r2SCAN+rVV10 predicts that polar o-Hf0.5Zr0.5O2 co-doped on the cation sublattice with La (6.25%) and P (6.25%) (zero pressure, one Hf14Zr14La2P2O64 SQS) (remark: the polar phase is strongly distorted; a more distorted form of the stress-free polar phase is lower) has an average polar distortion amplitude per anion, measured from the fluorite positions of 0.184 Å.
r2SCAN+rVV10 gives polar orthorhombic (Pca21) HfO2 with Gd on 12.5% of the cation sites and compensating vacancies on 3.12% of the O sites ((001) film at 0% biaxial strain, one quasi-random Hf28Gd4O62 cell) an average polar distortion amplitude per anion, measured from the fluorite positions of 0.245 Å.